Calculated properties

Calculations on zinc-blende GaSb (F-43m) with PBE yield a Vickers hardness predicted by an empirical model of 4.382 GPa, a polycrystalline P-wave velocity of 3.989 km s⁻¹, a S-wave velocity of the polycrystalline material of 2.340 km s⁻¹ and a θD from elastic constants of 248.6 K. Experiment gives GaSb (F-43m) a Knoop hardness of 448 kgf/mm² (zincblende, 300 K), a longitudinal speed of sound of 4.3 km/s, a transverse speed of sound of 2.52 km/s and a Debye temperature of 265 K (bulk value).